DFT results

r²SCAN+rVV10 gives orthorhombic HgO(021) surface (terminated by O over 2 Hg) a perpendicular relaxation of the outermost oxygen atoms away from the slab's central plane of -0.13 angstrom.
DFT (r2SCAN) predicts that a complex of B-site Be and B-site Mg in h-BN (P63/mmc, #194) (remark: Be_B–Mg_B(0) has rearranged away from the named sites) has a binding energy for Be_{B}^1- + Mg_{B}^1+ → (Be_{B}-Mg_{B})^0 (> 0 is attractive) of 1.39 eV.
DD-RSH-CAM gives a Te vacancy defect in defect chalcopyrite ZnGa2Te4 (I-4, #82) a trap level Et − Ev (2+/0) of 0.46 eV, a trap depth Ec − Et (2+/0) of 1.51 eV, a trap level Et − Ev (0/1−) of 1.56 eV, a trap depth Ec − Et (0/1−) of 0.41 eV, a trap level Et − Ev (1−/2−) of 1.57 eV and a trap depth Ec − Et (1−/2−) of 0.40 eV.
hybrid DFT (HSE06) gives As-site Cr in BaAs2O6 (C2/c, #15) (crystallographic site 4e, x/a = 0, y/b = 0.69, z/c = 0.25) a trap level Et − Ev (2−/3−) of 4.85 eV and a trap depth Ec − Et (2−/3−) of 0.15 eV.